At the LDA level, phosphorus at the sulfur position (P_S) (next to 2 Cd and 2 Hg) in orthorhombic Cd₃HgS₂Se₂ in Pmm2 (sublattice concentration 1/8) shows a calculated HOMO-LUMO energy gap ΔE_HL of 0.000 eV.
At the PBE+D3(BJ) level, a neutral selenium vacancy (V_Se) (3-fold site) in laitakarite (Bi₄Se₃) (28-atom simulation cell, +0.8% equibiaxial strain parallel to (0001)) shows a calculated HOMO-LUMO energy gap ΔE_HL of 0.094 eV.